Simulation summary

## CoSb2O3Br2 (#2)
r2SCAN+rVV10, calibrated results
¹²¹Sb isomer shift: -4.79 mm/s